{"compound": "rhombohedral Al3In2N5", "space_group": "R3m", "system": "biaxial ε_∥ = -1%, (0001) plane", "method": "SevenNet-0+D3(BJ) (machine-learned potential)", "E_strain [meV/atom]": 2.882, "average in-plane stress (tensile positive) [GPa]": -3.730}
{"compound": "orthorhombic Bi4O4S3", "space_group": "Amm2", "method": "r²SCAN", "mean atomic volume [Å³ per atom]": 18.7}
{"compound": "InGa4As2P3", "space_group": "R3m", "system": "on the lattice of InAl4As2P3", "method": "MACE-MPA-0 (machine-learned potential)", "wavenumber of the lowest-lying optical phonon at the Brillouin zone centre (negative if imaginary) [1/cm]": 45.05}
{"compound": "L21 MgNi2Sb", "method": "optB88-vdW", "remark": "without LO-TO splitting", "highest phonon wavenumber at q = 0 (without LO–TO splitting) [1/cm]": 261}